Ta₃W₂Mo₂ (P1̄, No. 2)
functional: PET-MAD-S 1.6 (machine-learned potential)
shear modulus (Hill average): 79.82 GPa
Young's modulus (Hill average): 209.0 GPa
Poisson's ratio (Hill average): 0.309
longitudinal speed of sound in a polycrystal: 4.292 km/s
transverse speed of sound in a polycrystal: 2.255 km/s
elastic Debye temperature: 294.0 K

ZrSn₂S₆ (P3̄1m, No. 162)
functional: PET-OMAD-S+D3(BJ) (machine-learned potential)
shear modulus (Hill average): 22.81 GPa
Young's modulus (Hill average): 57.30 GPa
elastic constant C11: 113.1 GPa
elastic constant C12: 35.85 GPa
elastic constant C13: 21.44 GPa
elastic constant C33: 34.50 GPa

Ba₃Zr₂PbO₉ (P3̄m1, No. 164)
functional: PBEsol
shear modulus (Hill average): 84.37 GPa
Young's modulus (Hill average): 213.0 GPa
elastic constant C11: 258.4 GPa
elastic constant C12: 90.72 GPa
elastic constant C13: 98.58 GPa
elastic constant C33: 250.2 GPa

Cs2YbBrCl3 (Immm)
functional: r2SCAN
shear modulus (Hill average): 8.89 GPa
Young's modulus (Hill average): 23.30 GPa
energy of mixing from Cs2YbCl4 and Cs2YbBr4 in the I4/mmm structure: 21.09 meV/atom
Poisson's ratio (Hill average): 0.311
longitudinal speed of sound in a polycrystal: 2.832 km/s
transverse speed of sound in a polycrystal: 1.484 km/s

NiPd3Ge4 (Cc)
functional: MACE-MPA-0 (machine-learned potential)
shear modulus (Hill average): 40.01 GPa
Young's modulus (Hill average): 107.6 GPa
highest zone-centre vibration of the computed cell: 226.0 cm⁻¹
energy of mixing from NiGe and PdGe in the Pnma structure: 22.03 meV/atom
Poisson's ratio (Hill average): 0.345
longitudinal speed of sound in a polycrystal: 4.391 km/s

Sr₂CaPbSe₄ (P2/m, No. 10)
functional: MACE-MPA-0 (machine-learned potential)
shear modulus (Hill average): 27.40 GPa
Young's modulus (Hill average): 68.09 GPa
Poisson's ratio (Hill average): 0.242
longitudinal speed of sound in a polycrystal: 3.964 km/s
transverse speed of sound in a polycrystal: 2.312 km/s
elastic Debye temperature: 246.0 K

HfZrRuSi₂ (C2/m, No. 12)
functional: MACE-MPA-0 (machine-learned potential)
shear modulus (Hill average): 86.21 GPa
Young's modulus (Hill average): 219.5 GPa
highest zone-centre vibration of the computed cell: 423.1 cm⁻¹
Poisson's ratio (Hill average): 0.273
longitudinal speed of sound in a polycrystal: 5.715 km/s
transverse speed of sound in a polycrystal: 3.192 km/s

Ca₂IrPtSn₄ (Amm2, No. 38)
functional: SevenNet-l3i5 (machine-learned potential)
shear modulus (Hill average): 14.18 GPa
Young's modulus (Hill average): 39.73 GPa
highest zone-centre vibration of the computed cell: 146.4 cm⁻¹
Poisson's ratio (Hill average): 0.401
longitudinal speed of sound in a polycrystal: 3.199 km/s
transverse speed of sound in a polycrystal: 1.299 km/s

Zr3Ti3Ta2N2 (Fmmm)
functional: SevenNet-l3i5 (machine-learned potential)
shear modulus (Hill average): 37.69 GPa
Young's modulus (Hill average): 103.4 GPa
highest zone-centre vibration of the computed cell: 611.9 cm⁻¹
Poisson's ratio (Hill average): 0.371
longitudinal speed of sound in a polycrystal: 4.790 km/s
transverse speed of sound in a polycrystal: 2.167 km/s

AuCuF₆ (R3̄, No. 148)
functional: PBEsol
shear modulus (Hill average): 18.99 GPa
Young's modulus (Hill average): 46.04 GPa
elastic constant C11: 47.07 GPa
elastic constant C12: 0.43 GPa
elastic constant C13: 26.41 GPa
elastic constant C33: 67.64 GPa

Co₂Ir₃Al₅ (C2/m, No. 12)
functional: MACE-MPA-0 (machine-learned potential)
shear modulus (Hill average): 106.2 GPa
Young's modulus (Hill average): 275.0 GPa
highest zone-centre vibration of the computed cell: 344.8 cm⁻¹
Poisson's ratio (Hill average): 0.295
longitudinal speed of sound in a polycrystal: 5.872 km/s
transverse speed of sound in a polycrystal: 3.168 km/s

In4PAsSb2 (P3m1)
functional: MACE-MPA-0 (machine-learned potential)
shear modulus (Hill average): 19.46 GPa
Young's modulus (Hill average): 51.29 GPa
elastic constant C11: 72.40 GPa
elastic constant C12: 37.78 GPa
elastic constant C13: 28.23 GPa
elastic constant C33: 89.63 GPa

Pb₂Ti₄O₉Cl₂ (C2/m, No. 12)
functional: SevenNet-0 (machine-learned potential)
shear modulus (Hill average): 25.15 GPa
Young's modulus (Hill average): 65.27 GPa
highest zone-centre vibration of the computed cell: 846.6 cm⁻¹
Poisson's ratio (Hill average): 0.297
longitudinal speed of sound in a polycrystal: 4.195 km/s
transverse speed of sound in a polycrystal: 2.253 km/s

L12 Ni₃Ge (Pm3̄m, No. 221)
functional: MACE-MPA-0 (machine-learned potential)
shear modulus (Hill average): 83.99 GPa
Young's modulus (Hill average): 219.4 GPa
elastic constant C11: 267.7 GPa
elastic constant C12: 149.2 GPa
elastic constant C44: 106.1 GPa
Poisson's ratio (Hill average): 0.306
lab value: C11 263 GPa (L12), C12 143 GPa (L12), C44 103 GPa (L12)

SrMgPt₂Si₂ (P3̄m1, No. 164)
functional: PET-OMAD-S (machine-learned potential)
shear modulus (Hill average): 46.06 GPa
Young's modulus (Hill average): 118.5 GPa
elastic constant C11: 199.0 GPa
elastic constant C12: 81.35 GPa
elastic constant C13: 50.20 GPa
elastic constant C33: 115.3 GPa

NaCuC₂ (P4/mmm, No. 123)
functional: PBEsol
shear modulus (Hill average): 23.01 GPa
Young's modulus (Hill average): 59.23 GPa
elastic constant C11: 42.16 GPa
elastic constant C12: 14.38 GPa
elastic constant C13: 3.13 GPa

Mo₃MnAl₂C₂ (P3m1, No. 156)
functional: PET-OMat-S (machine-learned potential)
shear modulus (Hill average): 93.80 GPa
Young's modulus (Hill average): 238.5 GPa
elastic constant C11: 280.6 GPa
elastic constant C12: 83.71 GPa
elastic constant C13: 140.5 GPa
elastic constant C33: 282.2 GPa

Rh6CoNiAl8 (I4/mmm)
functional: MACE-MPA-0 (machine-learned potential)
shear modulus (Hill average): 98.29 GPa
Young's modulus (Hill average): 252.6 GPa
highest zone-centre vibration of the computed cell: 365.6 cm⁻¹
energy of mixing from Rh3CoAl4 and Rh3NiAl4 in the P4/mmm structure: 4.221 meV/atom
Poisson's ratio (Hill average): 0.285
longitudinal speed of sound in a polycrystal: 6.595 km/s

FrLiZnSe₂ (I4̄m2, No. 119)
functional: PET-MAD-S 1.6 (machine-learned potential)
shear modulus (Hill average): 19.84 GPa
Young's modulus (Hill average): 47.41 GPa
Poisson's ratio (Hill average): 0.195
longitudinal speed of sound in a polycrystal: 3.087 km/s
transverse speed of sound in a polycrystal: 1.901 km/s
elastic Debye temperature: 207.1 K

CdBe₂Se₃ (Cc, No. 9)
functional: PET-OMAD-S (machine-learned potential)
shear modulus (Hill average): 33.16 GPa
Young's modulus (Hill average): 85.02 GPa
highest zone-centre vibration of the computed cell: 516.1 cm⁻¹
Poisson's ratio (Hill average): 0.282
longitudinal speed of sound in a polycrystal: 4.637 km/s
transverse speed of sound in a polycrystal: 2.555 km/s

ordered Ba₀.₅Ca₀.₅As₀.₅P₀.₅ (P3m1, No. 156)
functional: BEEF-vdW
shear modulus (Hill average): 24.36 GPa
Young's modulus (Hill average): 60.73 GPa
energy of mixing from BaCaAs2 and BaCaP2 in the P-6m2 structure: 9.876 meV/atom
Poisson's ratio (Hill average): 0.246
longitudinal speed of sound in a polycrystal: 4.359 km/s
transverse speed of sound in a polycrystal: 2.528 km/s

MnCoGa (I4mm)
functional: PET-OMat-S (machine-learned potential)
shear modulus (Hill average): 52.04 GPa
Young's modulus (Hill average): 138.0 GPa
elastic constant C11: 156.7 GPa
elastic constant C12: 123.1 GPa
elastic constant C13: 111.1 GPa
elastic constant C33: 187.6 GPa

ordered Hg₀.₂₅Zn₀.₇₅S₀.₂₅Se₀.₇₅ (Cm, No. 8)
functional: PET-MAD-S 1.6 (machine-learned potential)
shear modulus (Hill average): 25.02 GPa
Young's modulus (Hill average): 65.85 GPa
Poisson's ratio (Hill average): 0.316
longitudinal speed of sound in a polycrystal: 3.974 km/s
transverse speed of sound in a polycrystal: 2.060 km/s
elastic Debye temperature: 239.9 K

Sr₂AsAt (R3̄m, No. 166)
functional: PBEsol
shear modulus (Hill average): 17.31 GPa
Young's modulus (Hill average): 43.26 GPa
elastic constant C11: 57.11 GPa
elastic constant C12: 16.46 GPa
elastic constant C13: 17.86 GPa
elastic constant C33: 42.51 GPa

Fr₂ScInCl₆ (Fm3̄m, No. 225)
functional: PET-MAD-S 1.6 (machine-learned potential)
shear modulus (Hill average): 7.93 GPa
Young's modulus (Hill average): 21.11 GPa
elastic constant C11: 45.16 GPa
elastic constant C12: 8.81 GPa
elastic constant C44: 4.20 GPa
Poisson's ratio (Hill average): 0.332

GaTeSiAs (P3m1, No. 156)
functional: SevenNet-0+D3(BJ) (machine-learned potential)
remark: doubtful: it relaxed to a cell whose proportions differ from the given one's by over 8%
shear modulus (Hill average): 10.04 GPa
Young's modulus (Hill average): 27.33 GPa
elastic constant C11: 73.92 GPa
elastic constant C12: 34.95 GPa
elastic constant C13: 19.65 GPa
elastic constant C33: 32.90 GPa

Ti₄MnAu₃ (P4/mmm, No. 123)
functional: PET-OMat-S (machine-learned potential)
shear modulus (Hill average): 43.49 GPa
Young's modulus (Hill average): 118.3 GPa
elastic constant C11: 195.4 GPa
elastic constant C12: 91.28 GPa
elastic constant C13: 127.7 GPa
elastic constant C33: 185.7 GPa

GaBiTe₂ (R3̄m, No. 166)
functional: PET-MAD-S 1.6 (machine-learned potential)
shear modulus (Hill average): 20.14 GPa
Young's modulus (Hill average): 50.24 GPa
elastic constant C11: 59.84 GPa
elastic constant C12: 13.72 GPa
elastic constant C13: 26.64 GPa
elastic constant C33: 44.61 GPa

CaAs₂ (P2₁/m, No. 11)
functional: SevenNet-0 (machine-learned potential)
remark: doubtful: it relaxed to a cell whose proportions differ from the given one's by over 8%
shear modulus (Hill average): 18.96 GPa
Young's modulus (Hill average): 49.35 GPa
Poisson's ratio (Hill average): 0.301
longitudinal speed of sound in a polycrystal: 3.873 km/s
transverse speed of sound in a polycrystal: 2.065 km/s
elastic Debye temperature: 239.3 K

LaSc₃O₆ (R3, No. 146)
functional: MACE-MPA-0 (machine-learned potential)
shear modulus (Hill average): 65.38 GPa
Young's modulus (Hill average): 169.0 GPa
highest zone-centre vibration of the computed cell: 618.7 cm⁻¹
energy of mixing from La2O3 and Sc2O3 in the R-3c structure: 6.099 meV/atom
Poisson's ratio (Hill average): 0.293
longitudinal speed of sound in a polycrystal: 6.871 km/s

Pd₄Au₅ (I4/mmm, No. 139)
functional: EAM (force field)
shear modulus (Hill average): 35.41 GPa
Young's modulus (Hill average): 99.53 GPa
elastic constant C11: 235.4 GPa
elastic constant C12: 128.3 GPa
elastic constant C13: 162.1 GPa
elastic constant C33: 201.2 GPa

Nb₃Mo₄ (R3̄, No. 148)
functional: MACE-MPA-0 (machine-learned potential)
shear modulus (Hill average): 78.13 GPa
Young's modulus (Hill average): 213.4 GPa
elastic constant C11: 363.8 GPa
elastic constant C12: 195.5 GPa
elastic constant C13: 234.6 GPa
elastic constant C33: 324.8 GPa